Within r2SCAN, an In atom (bonded to 6 O; to 5 O without the defect; 2.45 Å from the defect) at interstitial H (charge +1; as a hydroxyl; nearest metals In at 2.4 Å, In at 2.6 Å, Ga at 2.9 Å, Ga at 3.0 Å and Zn at 3.2 Å) in amorphous InGaZnO4 with a low mass density of 5.24 g cm⁻³ (remark: not checked against measurements; a learned potential made the glass; without the cell's charged background, about 0.2 eV higher per unit of positive charge; with the core hole its sign may differ) is found to have an initial-state contribution to the In 1s binding energy shift from the average over In atoms in the defect-free film of 0.09 eV and an initial-state indium 1s core-electron binding energy minus that of the same atom without the defect of 0.18 eV. Within ωB97M-V//ωB97X-D3(BJ), the formation of the H⁺/CN⁻ ion pair in electron collisions with free HCN molecules (parent molecule: hydrogen cyanide) (remark: not checked against measurements) is found to have a thermochemical reaction threshold ΔE(0 K) of 14.91 eV.